DFT results

We ran r2SCAN on ScN (Fm-3m) (in shear on (110) along [1-10], other stresses relaxed) and found that its minimum acoustic wave modulus ρv_min² (3.5% shear strain) is 137.6 GPa. We ran r2SCAN+rVV10 on WS2 (P63/mmc) (2H polytype, in tension along [2-1-10], other stresses relaxed) (remark: the structure may change to another form before the highest stress) and found that its minimum acoustic wave modulus ρv_min² (17.8% strain in tension) is 5.9 GPa. When WC (P-6m2) (WC-type structure, in hydrostatic tension) is calculated with r2SCAN (remark: past the first instability in r2SCAN), the stiffness of the softest long-wavelength acoustic mode at 12% mean linear strain is 54.6 GPa. We ran r2SCAN on Ru (Fm-3m, no. 225) (under (001)[110] shear, all other stress components relaxed) and found that its minimum acoustic wave modulus ρv_min² (3.5% shear strain) is 118.0 GPa. We ran r2SCAN on InAs (F-43m, no. 216) (uniaxial tension along [111] superimposed on a constant hydrostatic pressure of 8 GPa, other stress components relaxed, stress and strain relative to the hydrostatic state) and found that its minimum acoustic wave modulus ρv_min² (20% strain in tension) is 3.8 GPa. We ran r2SCAN on AlAs (F-43m, no. 216) (under uniaxial tension along [210], all other stress components relaxed) and found that its minimum acoustic wave modulus ρv_min² (22.5% strain in tension) is 6.6 GPa. We ran r2SCAN on Al3Sc (Pm-3m, no. 221) (L1₂, sheared along [110] on (001), normal and other shear stresses relaxed) (remark: past the first instability in r2SCAN) and found that its minimum acoustic wave modulus ρv_min² (24.5% shear strain) is 0.0 GPa. When Y2O3 (Ia-3, no. 206) (bixbyite structure, uniaxial tension along [100], other stresses relaxed) is calculated with r2SCAN (remark: past the first instability in r2SCAN), the minimum acoustic wave modulus ρv_min² (20% strain in tension) is 9.5 GPa. We ran r2SCAN on Ag (Fm-3m, no. 225) (under uniaxial tension along [100], all other stress components relaxed) and found that its minimum acoustic wave modulus ρv_min² (7.5% strain in tension) is 3.1 GPa and its minimum acoustic wave modulus ρv_min² (10% strain in tension) is 0.2 GPa. We ran r2SCAN on Cu (Fm-3m, no. 225) (under uniaxial tension along [211], all other stress components relaxed) and found that its minimum acoustic wave modulus ρv_min² (5% strain in tension) is 10.3 GPa and its minimum acoustic wave modulus ρv_min² (7.5% strain in tension) is 1.7 GPa.